DFT results

HISS predicts that interstitial O in amorphous In-Ga oxide (In:Ga = 3:1) (at a site where it rests at charge 0 as a peroxide ion, with O bonded to In at 2.23 Å, In at 2.24 Å, and O bonded to In at 2.07 Å, In at 2.17 Å) (remark: a learned potential made the glass; not checked against measurements, and a related check on crystals missed; one site in one model) has an E<sub>CBM</sub> - E(0/2-) of 1.25 eV and an E(0/2-) - E<sub>VBM</sub> of 1.96 eV.

r2SCAN+rVV10 gives the reaction Ru(tmm)(CO)3 → Ru(tmm)(CO)2* + CO* (Ru(tmm)(CO)3 = tricarbonyl(trimethylenemethane)ruthenium) at a full inhibitor layer of hexafluoroacetylacetone (enol) (bound by Hhfac → C5HO2F6* + ½ H2; 2.8 per nm²), less one molecule per cell, on TiN(100) (clean surface) (surface cell area 1.78 nm²) (remark: its electronic state is in doubt; the inhibitors move aside, over an unknown barrier) a Ru–C distance between the reacting atoms in the transition state of 2.44 angstrom and a C–Ti distance between the reacting atoms in the transition state of 3.51 angstrom.

r2SCAN-D4//ωB97X-D3(BJ) gives the gas-phase dissociation Te(SiMe3) → Te + SiMe3 (remark: not checked against measurements) a bond dissociation energy at 0 K of 2.84 eV.

r2SCAN + T-matrix and Boltzmann transport predicts that a Ge-for-P substitution (GeP) in zinc-blende AlP (defect charge -1, carrier-phonon scattering not included) (remark: this method missed its lab check on dopants that give free carriers; the defect's scattering is probably a little low) has a defect concentration for a 10% reduction in lattice thermal conductivity at room temperature of 8.4e+18 per cm³ and a defect concentration for a 50% reduction in lattice thermal conductivity at room temperature of 1.3e+20 per cm³.